First-principles data

Compound  Case  Functional  Remark  log₁₀ of the forward reaction rate (s⁻¹) including zero-point energy at 125 °C  log₁₀ of the forward reaction rate (s⁻¹) including zero-point energy at 400 °C  log10(k_reverse [s⁻¹]) at 125 °C, incl. ZPE  log10(k_reverse [s⁻¹]) at 400 °C, incl. ZPE
oxygen vacancy (V_O) in the vicinity of the SiO₂/Si(001) interface  0.0 Å into the Si from interface 1, total charge 0, reaction: Si-Si + H2O → Si-OH + H-Si  HSE06 + transition-state theory with a kT/h prefactor  one path at one site in one model; the bonds that change differ from those named; may include a change elsewhere in the stack; not checked against measurements  -12.3  -1.8  -15.1  -3.5
C dangling bond with three Si back bonds near the interface of SiO₂ on 4H-SiC{0001} polar faces  0.8 Å into the 4H-SiC from interface 2, the C face, (000-1), of 4H-SiC against SiO2, total charge 0, reaction: C• + HF → C-F + H  r2SCAN+rVV10 + transition-state theory with a kT/h prefactor  one path at one site in one model; not checked against measurements  -23.5  -8.4  5.1  8.5